Calculated properties

Q: What does r²SCAN+SOC give for the (010) surface of Pb3S2Se (Immm) (12.0 Å film)?
A: The ionization energy is 4.66 eV.

Task: estimate the hybrid DFT (HSE06) result for monoclinic Co4 Cu1 Fe1 Pd5 Pt1 (Pm) (remark: doubtful: the cell isn't fully relaxed).
Answer: volume 14.1 Å³/atom

Task: estimate the DFT-PBEsol result for Pb substituting for Al (next to 6 Al and 6 Nb) in Nb3Al5 (P4/mmm) (1 in 20).
Answer: density of states within about 0.4 eV of the Fermi level 0.482 states/eV per atom

Task: estimate the DFT (LDA) result for the cubic K2 P1 Rb1 (110) surface (Fm-3m) (thickness t = 11.2 Å).
Answer: calculated smallest direct gap 0.223 eV

Q: What does DFT-PBEsol give for the (11-20) surface of CsAcS2 (R3m) (4.4 Å film)?
A: The ionization energy is 4.40 eV.

Task: estimate the DFT (r2SCAN) result for rhombohedral Ca1 O4 Pu1 (R-3m).
Answer: largest spin moment on one atom 2.640 μB

Q: What does r²SCAN+SOC give for monoclinic In1 Ir8 La3 (Cm)?
A: The density of states within about 0.4 eV of the Fermi level is 0.841 states/eV per atom.

Q: What does DFT-PBEsol give for a neutral As-on-Sb antisite defect (As_Sb) (site 1 of 4) in monoclinic As2 Ga1 In5 Sb4 (Pm) (24-atom supercell)?
A: The density of states within about 0.4 eV of the Fermi level is 0.499 states/eV per atom.